DFT results

With r2SCAN+rVV10, we obtain for AlMe2Cl adsorbed on bare Ge(100), with buckled dimers (p(2×2)) (coverage 0.78 per nm², reacted: split into AlCH3Cl (on Ge) and CH3 (on Ge), 1 Al-C bond opened) (remark: this method missed its lab check; counts from the monomer, though the vapour can be largely dimers; other products may be lower) a reactive adsorption energy from the gas (negative if exothermic) of -1.96 eV. Calculations on Mg on Al's site next to interstitial H in alpha-Al2O3 (R-3c) (charge +1, spin 1/2, about C1 symmetry, nucleus: H with 1 O at 0.99 Å, part of the defect, 2.35 Å from the atom with the most spin) with r2SCAN on HSE06 geometries (remark: this charge is never the stable one) yield an isotropic ¹H hyperfine coupling a of 0.27 MHz, an axial ¹H hyperfine coupling b (A∥ = a + 2b) of 4.09 MHz and a net spin on the atom (in its Voronoi cell) of 0.000 electrons.